Simulation summary

LDA run on MgZnO2 in P3m1, biaxial ε∥ = +3%, (0001) plane finished: energy relative to the unstrained cell = 11.16 meV/atom, mean in-plane stress, positive in tension = 4.553 GPa
PBE+D3(BJ) run on 2H-WSSe in P63mc finished: volume = 18.6 Å³ per atom
r2SCAN+D4+SOC run on K2AuF5 in Cmcm (remark: doubtful) finished: hole mass (harmonic mean over directions) = 2.822 m_e
MACE-MPA-0 (machine-learned potential) run on HfZrTi2O8 in Pm, uniaxial [010] strain of +3%, laterally clamped finished: energy relative to the unstrained cell = 5.241 meV/atom, uniaxial stress, positive in tension = 4.649 GPa